Si at the Σ11 (113)[1-10] symmetric tilt grain boundary in fcc Rh, substituting for Rh, 1.19 solute atoms per nm² by r2SCAN => shortest Si-Rh distance 2.42 Å, Bader charge of the Si solute 0.77 e, expansion normal to the boundary, relative to the clean one -0.02 Å